1. vapor-phase H2O addition to VOCl3 producing V(OH)2Cl3: PW6B95-D3(BJ)//ωB97X-D3(BJ) (remark: not checked against measurements) 298 K activation enthalpy for the singlet channel measured from the separated-reactant asymptote 129.7 kJ mol⁻¹
2. reaction of TiF4 with HCOOH to form Ti(HCOO)F3 and HF in the gas phase: ωB97M-V//ωB97X-D3(BJ) (remark: this method missed its lab check on activation energies; the saddle lies below the separated products) 298 K activation enthalpy for the singlet channel measured from the separated-reactant asymptote 25.1 kJ mol⁻¹
3. gas-phase reaction SiH3(nPr) → SiH4 + propene: CCSD(T)//PBE0-D3(BJ) (remark: not checked against measurements) one-step enthalpy of the transition state relative to the reactants at 298 K 318.0 kJ mol⁻¹
4. gas-phase reaction WCl5 + cyclo[CH2SiH2CH2SiH2] → W(CH2SiH2CH2SiH2Cl)Cl4, second reactant: a molecular model of a carbosilane ring of two Si; surface modeled: a low-k organosilicate: PBE0-D3(BJ)//ωB97X-D3(BJ) (ωB97X-V for some structures) (remark: not checked against measurements; strong spin-orbit coupling is left out) activation enthalpy at 298 K relative to the separated reactants on the doublet surface 63.8 kJ mol⁻¹
5. gas-phase protolysis ScCp3 + HI → ScCp2I + CpH: ωB97M-V//ωB97X-D3(BJ) (remark: this method missed its lab check on activation energies) 298 K activation enthalpy for the singlet channel measured from the separated-reactant asymptote 15.9 kJ mol⁻¹
6. the gas-phase reaction Si(OiPr)4 + NH3 → Si(NH2)(OiPr)3 + iPrOH: PBE0-D3(BJ) (remark: not checked against measurements; the barrier from the reactants' complex may be much higher) single-step enthalpy barrier at 298 K from separated reactants 113.3 kJ mol⁻¹, activation entropy ΔS‡ at 298 K and 1 bar, elementary step, referenced to the isolated reactants -168 J/(mol K)
7. gas-phase reaction P(OiPr)3 + NH3 → P(NH2)(OiPr)2 + iPrOH: ωB97M(2)//PBE0-D3(BJ) (remark: not checked against measurements; the barrier from the reactants' complex may be much higher) single-step enthalpy barrier at 298 K from separated reactants 213.7 kJ mol⁻¹
8. gas-phase ligand-exchange reaction MoOCl4 + Si2H6 → MoH(O)Cl3 + SiH3SiH2Cl: CCSD(T)//ωB97X-D3(BJ) (remark: not checked against measurements; part of the path wasn't followed, so the barrier may be higher; its basis overbinds saddles with such heavy atoms, so the barrier is probably too low) 298 K activation enthalpy for the singlet channel measured from the separated-reactant asymptote 67.6 kJ mol⁻¹
9. the gas-phase protolysis MoO2Cl2 + N2H4 → MoO2(NH2NH)Cl + HCl: ωB97M-V//ωB97X-D3(BJ) (remark: this method missed its lab check on activation energies) 298 K activation enthalpy for the singlet channel measured from the separated-reactant asymptote 14.9 kJ mol⁻¹
10. the gas-phase reaction Ru(cymene) + Si(NH2)4 → RuH(NHSi(NH2)3)(cymene), second reactant: a molecular model of an amino group; surface modeled: silicon nitride; cymene: p-cymene: PW6B95-D3(BJ)//ωB97X-D3(BJ) (ωB97X-V for some structures) (remark: not checked against measurements; another of the model's groups binds in the highest saddle, which may lie too low) ΔH‡ (298 K, triplet path, vs. separated reactants) -0.2 kJ mol⁻¹
11. gas-phase reaction Ga(OEt) → Ga(OH) + C2H4: PBE0-D3(BJ) (remark: not checked against measurements) one-step enthalpy of the transition state relative to the reactants at 298 K 262.3 kJ mol⁻¹, STS − S_reactants at 298 K and 1 bar, single step 2 J/(mol K)
12. gas-phase abstraction Mo(PhEt)2 + H → Mo(cyclo[C(CH2CH2)CHCHCHCHCH])(PhEt) + H2, PhEt: ethylbenzene: ωB97M-V//ωB97X-D3(BJ) (remark: this method missed its lab check on activation energies) activation enthalpy at 298 K relative to the separated reactants on the doublet surface 43.1 kJ mol⁻¹
13. gas-phase reaction Zr(NMe2)4 + H2S → Zr(NMe2)3(SH) + HNMe2: CCSD(T)//PBE0-D3(BJ) (remark: not checked against measurements; the reactants first form a complex; the barrier from the reactants' complex may be much higher) single-step enthalpy barrier at 298 K from separated reactants -4.6 kJ mol⁻¹
14. gas-phase reaction TiCp(NMe2)3 + SiH4 → TiCpH(NMe2)2 + SiH3(NMe2): ωB97M-V//PBE0-D3(BJ) (remark: not checked against measurements; a lower saddle may have been missed) single-step enthalpy barrier at 298 K from separated reactants 81.9 kJ mol⁻¹, activation Gibbs energy ΔG‡ at 298 K and 1 bar for a single step, with separated reactants as the zero of energy 136 kJ mol⁻¹, activation Gibbs energy ΔG‡ at 500 K and 1 bar for a single step, with separated reactants as the zero of energy 172 kJ mol⁻¹, activation Gibbs energy ΔG‡ at 700 K and 1 bar for a single step, with separated reactants as the zero of energy 208 kJ mol⁻¹
15. gas-phase reaction Se(OMe)2 + H2O → Se(OH)(OMe) + MeOH: ωB97M-V//PBE0-D3(BJ) (remark: not checked against measurements; the barrier from the reactants' complex may be much higher) single-step enthalpy barrier at 298 K from separated reactants 114.5 kJ mol⁻¹, activation Gibbs energy ΔG‡ at 298 K and 1 bar for a single step, with separated reactants as the zero of energy 161 kJ mol⁻¹, activation Gibbs energy ΔG‡ at 500 K and 1 bar for a single step, with separated reactants as the zero of energy 192 kJ mol⁻¹, activation Gibbs energy ΔG‡ at 700 K and 1 bar for a single step, with separated reactants as the zero of energy 223 kJ mol⁻¹
16. insertion MoO2Cl2(g) + SiF2(g) → MoO2(SiClF2)Cl(g): CCSD(T)//ωB97X-D3(BJ) (remark: the same calculation in ωB97M-V missed its lab check on activation energies; a lower saddle may exist; its basis overbinds saddles with such heavy atoms, so the barrier is probably too low) 298 K activation enthalpy for the singlet channel measured from the separated-reactant asymptote 2.8 kJ mol⁻¹